According to MACE-MPA-0+D3(BJ) (machine-learned potential), ZrTiO4 [C2/m] has an atomic volume of 13 Å³/atom. According to GGA-PBE, a neutral vacant hafnium site (Va_Hf) (next to 1 C and 5 N) in tetragonal Hf3CN2 [I4/mmm] (relative to the pure elements, supercell of 30 atoms) has a defect formation energy of 3.0 eV. At the PBE+D3(BJ) level, a neutral vacant iodine site (Va_I) (next to 3 Pb) in trigonal magnesium lead iodide (MgPbI4) [P-3m1] (24 atoms per supercell) shows a calculated width of the largest electronic gap close to E_F of 1.351 eV and a calculated ε(lowest unoccupied) − ε(highest occupied) of 0.281 eV. According to GFN1-xTB (tight binding), a neutral Si vacancy (site 1 of 4) in TaSi4C5 [P3m1] (40-atom cell) has a density of electronic states g(E) within roughly 0.4 eV on either side of the Fermi level of 0.385 states/eV per atom. According to PET-OMat-S (machine-learned potential), a neutral sulfur-on-phosphorus antisite defect (S_P) in tetragonal Li2KPS4 [I-42m] (relative to the pure elements, supercell of 32 atoms) has a defect formation energy of 3.5 eV. According to GGA-PBE, trigonal BaSi2 [P-3m1] has a formation enthalpy of -0.4 eV/atom. When BaSi2 (Pnma) is measured, the formation enthalpy is -36.6 kcal/mol (298 K). At the PET-OMat-S (machine-learned potential) level, cubic vanadium molybdenum cobalt silicide (VMo3Co4Si4) [P-43m] shows an atomic volume of 14 Å³/atom. At the PBE+D3(BJ) level, a neutral arsenic-on-aluminum antisite defect (As_Al) in tetragonal ordered AlP0.5As0.5 [P-4m2] (relative to the pure elements, supercell of 32 atoms) shows a defect formation energy of 2.4 eV. At the PBE+D3(BJ) level, a free-standing 2D crystal of monoclinic Bi3SbTe6 [Pm] (1 ML) shows a formation enthalpy of -0.1 eV/atom. According to r²SCAN, a neutral Sr vacancy (12-fold site) in Ba3Sr3GaBiO2 [P-4m2] (30-atom cell, from the pure elements) (remark: doubtful: it includes the strain energy of another functional's geometry) has a defect formation energy of 0.5 eV. According to GGA-PBEsol, the monoclinic PbGeO3 (001) surface [C2/m] (thickness t = 20.1 Å) has a CBM depth below vacuum of 4.1 eV. At the PBE+D3(BJ) level, trigonal indium gallium aluminum selenide (InGa5Al2Se8) [P3m1] shows a formation enthalpy of -0.6 eV/atom. According to GGA-PBE, the (0001) surface of ilmenite-type LiNbO3 [R-3] (4.7 Å film) has a valence band maximum below the vacuum level of 6.8 eV. At the PBE+D3 level, the CuAu-type BiNa (110) surface (thickness t = 4.8 Å) shows a WF of 2.8 eV. At the GGA-PBEsol level, the (001) surface plane of orthorhombic cobalt boride (CoB) [Pnma] (thickness t = 7.8 Å) shows a density of electronic states g(E) within roughly 0.2 eV on either side of the Fermi level of 0.724 states/eV per atom. At the GGA-PBEsol level, a neutral germanium-on-tin antisite defect (Ge_Sn) (site 2 of 2) in trigonal tin germanide (SnGe2) [P3m1] (24 atoms per supercell) shows a density of electronic states g(E) within roughly 0.4 eV on either side of the Fermi level of 0.091 states/eV per atom. At the LDA level, the (100) surface plane of tetragonal magnesium bismuth oxide (MgBi2O6) [P4_2/mnm] (thickness t = 9.7 Å) shows a CBM depth below vacuum of 7.5 eV. At the LDA level, a free-standing 2D crystal of ZrSSe (remark: doubtful) shows a CBM depth below vacuum of 5.4 eV. At the GGA-PBEsol level, the (10-10) surface of Sc2YN3 [P-3m1] (11.3 Å film) shows a γ_surf of 3.1 J/m2. At the LDA level, trigonal In3PbAl8 intermetallic [P-3m1] shows an atomic volume of 20 Å³/atom. According to GGA-PBEsol, monoclinic rubidium sodium titanium oxide (RbNaTiO3) [C2/c] has an average electron effective mass of 1.80 mₑ. According to GGA-PBEsol, SiC [P63/mmc] has an a-axis length of 2.859 Å, a lattice constant c of 4.744 Å, a crystallographic density D_x of 3.965 g/cm^3, a mean NN distance of 2.033 Å and a minimum interatomic distance of 2.033 Å. In the lab, SiC (phase not stated) shows a density of 3.21 g/cm³ (pore-free). At the SevenNet-0 (machine-learned potential) level, the Al (001) surface (thickness t = 12.1 Å) shows a γ_surf of 0.7 J/m2. Measurements on Al (Fm-3m) find a mean surface energy of 1.14 J/m² (at 23-32% of melting temperature, possibly oxidized surface, void annealing). At the r²SCAN level, a free-standing 2D crystal of TiSSe shows a density of electronic states g(E) within roughly 0.4 eV on either side of the Fermi level of 0.203 states/eV per atom.